Q: What does DFT-PBEsol give for Cr5MnSi2 [P-4m2]?
A: The average DOS within approximately ±0.4 eV of the Fermi level is 0.764 states/eV per atom.

Task: estimate the DFT-PBEsol result for a platinum dopant on a silver site (Pt_Ag) (site 3 of 4) in Ag9ZnAl2 [P4/mmm] (substitution level 1/18).
Answer: average DOS within approximately ±0.4 eV of the Fermi level 0.308 states/eV per atom

Q: What does DFT-r2SCAN give for a neutral missing tin atom (v_Sn) (site 3 of 4) in MgLa2Sn9 [P4/mmm] (supercell size: 24 atoms)?
A: The average DOS within approximately ±0.4 eV of the Fermi level is 0.522 states/eV per atom.

Task: estimate the r2SCAN+rVV10 result for a lead dopant on a tin site (Pb_Sn) in L12 Pt3Sn [Pm-3m] (substitution level 1/8).
Answer: average DOS within approximately ±0.4 eV of the Fermi level 0.317 states/eV per atom

Task: estimate the HSE12s result for a neutral yttrium antisite on the iridium site (Y_Ir) in Y4RuIr2 [R-3m] (supercell size: 28 atoms).
Answer: average DOS within approximately ±0.4 eV of the Fermi level 0.510 states/eV per atom

Task: estimate the DFT-PBEsol result for Hf3Ge2 [P4/mbm].
Answer: average DOS within approximately ±0.4 eV of the Fermi level 0.651 states/eV per atom

Task: estimate the DFT-HSE06 result for Pd5Al6 [C2/m].
Answer: average DOS within approximately ±0.4 eV of the Fermi level 0.258 states/eV per atom

Q: What does HISS give for a nickel dopant on a platinum site (Ni_Pt) in ScHfPt [Pnma] (substitution level 1/8)?
A: The average DOS within approximately ±0.4 eV of the Fermi level is 0.379 states/eV per atom.

Q: What does r2SCAN+D3(BJ) give for a neutral missing molybdenum atom (Va_Mo) (site 1 of 3) in Mo3VS5Se3 [P3m1] (supercell size: 36 atoms)?
A: The average DOS within approximately ±0.4 eV of the Fermi level is 0.266 states/eV per atom, the spin polarization around the Fermi energy is -16.35 %, the net magnetic moment of the simulation cell (spin only) is 2.864 μB and the largest atomic spin magnetic moment is 0.957 μB.

Task: estimate the r2SCAN+SOC result for a neutral missing copper atom (v_Cu) (next to 5 Al, 2 Cu and 3 Pt) in Pt2Cu3Al4 [P2/m] (supercell size: 36 atoms).
Answer: average DOS within approximately ±0.4 eV of the Fermi level 0.348 states/eV per atom

Q: What does DFT-HSE06 give for HfZr3Ti4As4 [Amm2]?
A: The average DOS within approximately ±0.4 eV of the Fermi level is 0.424 states/eV per atom and the energy of mixing ΔE_mix (reference states: ZrTiAs and HfTiAs, both in space group I4/mmm) is 0.144 meV/atom.

Task: estimate the DFT-HSE06 result for a phosphorus dopant on a tellurium site (P_Te) (next to 6 Te) in PbTe3 [P4/nmm] (substitution level 1/24) (remark: doubtful).
Answer: average DOS within approximately ±0.4 eV of the Fermi level 0.341 states/eV per atom

Task: estimate the DFT (LDA) result for a neutral interstitial oxygen atom (O_i) in Sc2S [P4/nmm] (supercell size: 24 atoms).
Answer: average DOS within approximately ±0.4 eV of the Fermi level 0.837 states/eV per atom

Q: What does HSE06+D3(BJ) give for a neutral platinum antisite on the titanium site (Pt_Ti) in TiPt2S2Se4 [P-3m1] (supercell size: 36 atoms) (remark: doubtful: the average over energy may be far from the value at the Fermi level itself, and can even change the other way)?
A: The average DOS within approximately ±0.4 eV of the Fermi level is 0.167 states/eV per atom.

Task: estimate the DFT-PBEsol result for a neutral missing indium atom (v_In) (site 2 of 4) in ZnIn5Te8 [C2] (supercell size: 28 atoms).
Answer: average DOS within approximately ±0.4 eV of the Fermi level 0.260 states/eV per atom

Task: estimate the DFT-PBEsol result for a neutral missing palladium atom (v_Pd) (site 2 of 2) in CaYPd6 [P-6m2] (supercell size: 24 atoms).
Answer: average DOS within approximately ±0.4 eV of the Fermi level 0.680 states/eV per atom

Task: estimate the r2SCAN+rVV10 result for a tin dopant on an aluminum site (Sn_Al) (site 3 of 6) in RuCu3Al6 [P3m1] (substitution level 1/24).
Answer: average DOS within approximately ±0.4 eV of the Fermi level 0.197 states/eV per atom

Q: What does BEEF-vdW give for a nitrogen dopant on a carbon site (N_C) in MgLa2MnC [P4/mmm] (substitution level 1/6)?
A: The average DOS within approximately ±0.4 eV of the Fermi level is 0.875 states/eV per atom, the spin polarization around the Fermi energy is -13.85 %, the net magnetic moment of the simulation cell (spin only) is 11.65 μB and the largest atomic spin magnetic moment is 2.921 μB.

Q: What does TM give for a silver dopant on a molybdenum site (Ag_Mo) in TiTa2Mo6 [P-31m] (substitution level 1/18)?
A: The average DOS within approximately ±0.4 eV of the Fermi level is 0.759 states/eV per atom.

Task: estimate the vdW-DF3-opt1 result for TiMoTe4 [P-3m1].
Answer: average DOS within approximately ±0.4 eV of the Fermi level 0.411 states/eV per atom

Task: estimate the DFT-r2SCAN result for Sr15CaSb4As4 [Imm2].
Answer: average DOS within approximately ±0.4 eV of the Fermi level 0.459 states/eV per atom

Q: What does DFT-r2SCAN give for a gallium dopant on an aluminum site (Ga_Al) (next to 9 Al and 3 Zn) in Ag3Zn2Al6 [R-3m] (substitution level 1/24)?
A: The average DOS within approximately ±0.4 eV of the Fermi level is 0.310 states/eV per atom.

Task: estimate the DFT-PBEsol result for a zirconium dopant on a vanadium site (Zr_V) in Ti2V2GeSi [P4mm] (substitution level 1/8).
Answer: average DOS within approximately ±0.4 eV of the Fermi level 0.632 states/eV per atom

Q: What does DFT-r2SCAN give for a platinum dopant on a palladium site (Pt_Pd) in Y3Pd2Sn3 [P31m] (substitution level 1/6)?
A: The average DOS within approximately ±0.4 eV of the Fermi level is 0.464 states/eV per atom.